| Compound | Symmetry | Case | Functional | Bond length C-C (the shortest at the defect) [Å] |
|---|---|---|---|---|
| cubic C | Fd-3m | germanium–carbon defect pair (Ge_C–C_i), charge +1, C1 but nearly Cs symmetry | HSE06 at r2SCAN's lattice | 1.297 |
| 4H-SiC | - | carbon–carbon defect pair (C_i–C_i), 4H polytype, charge +1, Cs symmetry | HSE06 at r2SCAN's lattice | 1.321 |